Computed values

With phonons alone in PBEsol, with the spins held in order, at 300 K, we obtain for Cr5PoTe4 (space group I4/m) a phonon-limited resistivity at 300 K of 24.76 μΩ cm.
With phonons alone in PBEsol, with the spins held in order, at 300 K, we obtain for hexagonal FeNi3 (space group P6_3/mmc, hexagonal) a phonon-limited resistivity at 300 K of 2.61 μΩ cm and a phonon-limited mean free path of electrons at 300 K of 57.7 nm.
With phonons alone in PBEsol, with the spins held in order, at 300 K, we obtain for tetragonal MnAg3 (space group P4/nmm, tetragonal) a phonon-limited resistivity at 300 K of 14.42 μΩ cm and a phonon-limited mean free path of electrons at 300 K of 17.0 nm.
With phonons alone in PBEsol, with the spins held in order, at 300 K, we obtain for orthorhombic VMn2Co3Ge2P (space group Amm2, orthorhombic) a phonon-limited resistivity at 300 K of 104.54 μΩ cm and a phonon-limited mean free path of electrons at 300 K of 2.8 nm.